* monoclinic Ba2Zn2ClF7(001) (space group P21/m): r²SCAN surface energy 0.49 J/m²
* NdSmO3 (space group R-3), (01-12) surface: r2SCAN+rVV10 surface energy 1.21 J/m²
* monoclinic NiCu4Al5(001) (space group C2/m), no spin: r²SCAN surface energy 1.64 J/m²
* monoclinic K2ZnSiS4(10-1) (space group C2/c): r²SCAN (remark: perhaps lowered by a distortion) surface energy 0.14 J/m²
* tetragonal BeSi3As2(001) (space group I-4m2): r²SCAN surface energy 1.00 J/m²
* NaVCl6 (space group C2/c), (010) surface: r2SCAN+rVV10 (remark: perhaps lowered by a distortion) surface energy 0.17 J/m²
* Ca2AlSbO6 (space group P21/c), (11-1) surface: r²SCAN surface energy 1.59 J/m²
* orthorhombic WMoTe4(100) (space group Pmma): r²SCAN surface energy 0.04 J/m²